First-principles data

compound, space group, system, functional, surface energy σ [J/m²]
ordered Ge₀.₅Si₀.₅, P6̄m2, (112̄2) slab, r2SCAN+rVV10, 1.4
SF₈, C2/c, (111̄) slab, DFT-r2SCAN, 0.0